Simulation summary

According to MACE-MPA-0 (machine-learned potential), hexagonal YNi2Al (P63/mmc) has an arithmetic mean of the Voigt and Reuss shear moduli of 48.55 GPa, a Young's modulus E in the Hill approximation of 122.3 GPa, a single-crystal elastic constant C11 of 166.9 GPa, a single-crystal elastic constant C12 of 66.44 GPa, a single-crystal elastic constant C13 of 46.01 GPa and a single-crystal elastic constant C33 of 124.7 GPa.
According to DFT (PBEsol), cubic PtSb2 (Fm-3m) has a lowest optical phonon frequency at Γ (imaginary shown as negative) of 113.1 cm-1.